With HSEsol, we obtain for monoclinic Cu₂SiS₃ an atomic volume of 17 Å^3/atom.
Calculations on tetragonal Hg₂AgTlS₄ (I4̄) with r2SCAN+rVV10 yield an atomic volume of 25 Å^3/atom.
Calculations on CsAgCl2 (Cmce) with HSE06 hybrid DFT yield a calculated Eg^dir of 3.86 eV.
Calculations on Hf4As2Te3 (R3m) with r2SCAN+rVV10 yield an E_form of -1.0 eV per atom.
With GGA-PBE, we obtain for orthorhombic Bi₂PdK₂ (Cmcm) an E_form of -0.3 eV per atom.
With GGA-PBE, we obtain for orthorhombic CoK₂S₂ (Ibam) a ρ_calc of 2.58 g/cm^3, a decomposition energy ΔEd (compound minus competing phases) of 39 meV/atom and a cohesive energy of 3.39 eV per atom.
Calculations on tetragonal InTlTe₂ (I4/mcm) with r2SCAN+rVV10 yield a calculated Eg^dir of 0.93 eV.
Calculations on hexagonal PtNaKC₂ (P6₃mc) with r2SCAN meta-GGA yield a ρ_calc of 4.42 g/cm^3, a decomposition energy ΔEd (compound minus competing phases) of 85 meV/atom and a cohesive energy of 4.65 eV per atom.